crystal  space group  method  density of states within about 0.2 eV of the Fermi level [states/eV per atom]
Sc3N2  P-3m1, No. 164  HSEsol+SOC  0.248